Calculated properties

r2SCAN meta-GGA gives MgMo2O4 (I-4m2) a volume of 11 Å³ per atom.